Simulation summary

| Compound | Symmetry | Case | Theory | Remark | Average volume per atom [Å³ per atom] |
|---|---|---|---|---|---|
| CeZnIn | P6_3/mmc | (11-20) in-plane biaxial strain of +1.5% | HSE | doubtful | 24.9 |